DFT results

Formula, Symmetry, Theory, Remark, Formation energy from the elements [eV atom⁻¹]
tetragonal PdGeSi, #107, HSE06, -, 0.0
cubic Ca2AgIn, #225, rev-vdW-DF2, -, -0.4
RbLiSe, P4/nmm, LDA, -, -1.3
tetragonal MoPt3, #139, RPA@PBEsol, doubtful: it includes the strain energy of another functional's geometry, -0.3
hexagonal FeIn, #191, r2SCAN, -, 0.1
Rb2KZrOF5, I4mm, optPBE-vdW, -, -3.3
tetragonal Rb2MoH4Br2, #139, BEEF-vdW, -, -0.3
HfIrSi2, Pmn21, r2SCAN+rVV10, -, -0.7